Calculated properties

* adsorbate-free Ir(111), gain peak (mostly the rock of CH3 bonded to N; the lower in wavenumber of 2 such) in the infrared difference spectrum (after less before, reacting groups only, field normal to the surface, 20 cm-1 line width) of the step Hf(NMe2)4 → Hf(NMe2)3* + NMe2*, 1.0 nm² supercell: r2SCAN+rVV10 (remark: not checked against measurements; the product may have lower forms) gain in integrated IR intensity per cell, taken as that of one line of matching height 2.2 km/mol
* H₃O⁺-assisted Ga–As bond oxidation by H₂O₂ in aqueous solution for the Ga(OH)₂(H₂O)-AsH₂ cluster model of GaAs, 1 mol dm⁻³ preassociated etchant, 3 further water molecules treated explicitly, oxidation in more than one elementary step: ωB97M-V/SMD//B3LYP-D4 (remark: this method missed its lab check; probably too high, as this functional overestimates saddles with a long O-O bond; includes the metal's uptake of water; the metal may hold too few waters) electronic energy of the second transition state relative to the separated reactants (Ga-O forms, As-O forms, Ga-As breaks, O-O breaks and 2 H transfers) 12.1 kJ/mol